Computed values

Task: estimate the r2SCAN+rVV10 result for one Co adatom on 0.25 ML Cl/Rh(111) (remark: this method missed its lab check on metal adatoms; the slab's magnetism may be an artefact; the added element's arrangement is assumed).
Answer: Eb of the adatom relative to the free atom (negative = bound) -4.054 eV